We ran r²SCAN on W at the (10-12)[1-210] symmetric tilt grain boundary in hcp Ru (replacing Ru, 5.84 solute atoms per nm²) and found that its nearest-neighbor W-Ru distance (shortest) is 2.57 Å, its smallest distance between two W atoms is 2.70 Å, its Bader-analysis charge state of the tungsten solute (negative = electrons gained) is 0.70 e and its expansion normal to the boundary relative to the clean boundary is 0.05 Å.